* short-circuited bottom SrRuO3(001) (SrO-terminated) / tetragonal P4mm PbTiO3(001) / top Pd(001) capacitor, 17 cation planes thick, ending in TiO2, cubic perovskite SrRuO3 and fcc Pd strained to fit the film, abrupt single-domain model: RPBE on r2SCAN+rVV10 geometries (remark: not checked against measurements; sensitive to spin; a band edge is near the Fermi level in r2SCAN+rVV10, so carriers may spill into the film; carriers spilled into the film in r2SCAN+rVV10, so barriers and fields reflect a pinned band edge, not the interface; such voltages were far off in lab checks, mostly with the wrong sign) built-in voltage (Φ_Bn,top − Φ_Bn,bottom)/q at D = 0 -0.31 V
* titanium disilicide (Cmcm), argon trapped by the titanium vacancy, Ar coordination: 10 Si + 2 Ti: DFT (r2SCAN) ħω_min of the three Ar normal modes (frozen host) 35 meV, intermediate ħω of the three localized Ar modes in a rigid host lattice 35 meV, highest vibrational mode energy ħω of Ar (host atoms fixed) 37 meV
* amorphous In-Ga-Zn-O (In:Ga:Zn = 2:1:3), In atom (bonded to 6 O at 2.15 to 2.36 Å), quenched, defect-free, sample ID 4: LAK on r2SCAN geometries (remark: such values missed their lab check, which had only other elements; a learned potential made the glass) ¹¹⁵In nuclear quadrupole coupling constant (C_Q) 189 MHz
* AlCl3(a) → AlCl2(a) + Cl(a) on Al-terminated Al3Ti(110) predosed to a coverage of 6.4 I atoms/nm², simulation cell of 1.4 nm² in the surface plane: rev-vdW-DF2 (remark: the layer has a lower arrangement that the search missed; the saddle has no imaginary mode on a rigid slab; getting through the layer probably has a higher barrier; the saddle is mainly another motion than the bond's breaking) Al-Cl bond length in the transition state (breaking bond) 3.23 angstrom, Bader charge on the adsorbate in the transition state (net) -1.04 e, ZPE difference between transition state and initial state -0.01 eV